Computed values

| crystal | space group | system | functional | remark | result |
|---|---|---|---|---|---|
| Sc$_{5}$Ag$_{4}$In | P4/mmm | $\mathrm{V_{Ag}}^{0}$ (site 2 of 2), 40 atoms per supercell | DFT (r2SCAN) | - | DOS within ~0.4 eV of E$_{F}$ 0.855 states/eV per atom |
| Sc$_{4}$Ru$_{2}$PdGa | R-3m | (11-20)-oriented surface, 11.4 Å thick | hybrid DFT (HSE06) | doubtful: it includes the strain energy of another functional's geometry | surface energy σ 1.67 J/m2 |
| TaSi$_{4}$C$_{5}$ | P3m1 | $\mathrm{Bi_{Ta}}$, 1 in every 4 substituted | hybrid DFT (HSE06) | - | energy of substitution 4.63 eV |
| Hf$_{6}$N$_{5}$ | C2/m | (110)-oriented surface, 9.1 Å thick | DFT (r2SCAN) | - | surface energy σ 2.40 J/m2 |